Computed values

HSE gives Ni substituting for Pt (site 1 of 2) in Pt3Al (space group I4/mcm) (1 in 24) (remark: doubtful: it includes the strain energy of another functional's geometry) a ΔE<sub>sub</sub> of 0.62 eV.

GGA-PBEsol gives a substitutional Se impurity at the N site (site 1 of 5) in trigonal Ga<sub>8</sub>N<sub>5</sub>P<sub>3</sub> (space group No. 156) (1/15 substitution) a ΔE<sub>sub</sub> of 0.61 eV.

GGA-PBEsol predicts that a substitutional Sb impurity at the Si site (site 2 of 2) in hexagonal HfSiC<sub>2</sub> (space group No. 186) (1/12 substitution) (remark: doubtful) has a ΔE<sub>sub</sub> of 1.91 eV.

GGA-PBEsol gives a substitutional Pb impurity at the Ga site (12-fold site) in hexagonal LaCu<sub>4</sub>Ga<sub>6</sub> (space group No. 187) (1/18 substitution) a ΔE<sub>sub</sub> of 1.29 eV.

r²SCAN gives a substitutional C impurity at the P site in orthorhombic ordered AlP<sub>0.25</sub>As<sub>0.25</sub>Sb<sub>0.5</sub> (space group No. 38) (1/4 substitution) a ΔE<sub>sub</sub> of 2.60 eV.

HSE gives a substitutional Sn impurity at the In site (site 1 of 5) in monoclinic In<sub>5</sub>AlAs<sub>2</sub>Sb<sub>4</sub> (space group No. 6) (1/10 substitution) (remark: doubtful: it includes the strain energy of another functional's geometry) a ΔE<sub>sub</sub> of 1.09 eV.

SevenNet-0 (machine-learned potential) predicts that a substitutional Cr impurity at the Fe site in monoclinic Mn<sub>3</sub>FeB<sub>4</sub> (space group No. 6) (1/4 substitution) has a ΔE<sub>sub</sub> of -0.51 eV.

r²SCAN predicts that Ga substituting for Cd in Ag2CdGeS4 (space group Pna21) (1 in 4) has a ΔE<sub>sub</sub> of 1.00 eV.

SevenNet-l3i5 (machine-learned potential) gives In substituting for Zn (site 1 of 3) in Ca2PdZn4Si3 (space group P-4m2) (1 in 12) a ΔE<sub>sub</sub> of 0.64 eV.

PET-OMat-S (machine-learned potential) gives Al substituting for Bi in La2BiO2 (space group I4/mmm) (1 in 5) a ΔE<sub>sub</sub> of 1.66 eV.

HSE gives a substitutional Cd impurity at the Zn site (site 2 of 3) in zinc orthosilicate-V (space group No. 74) (1/8 substitution) (remark: doubtful: it includes the strain energy of another functional's geometry) a ΔE<sub>sub</sub> of 1.18 eV.

HSE gives a substitutional In impurity at the Ge site in tetragonal Mg<sub>3</sub>Ge<sub>2</sub> (space group No. 96) (1/16 substitution) (remark: doubtful: it includes the strain energy of another functional's geometry) a ΔE<sub>sub</sub> of 0.23 eV.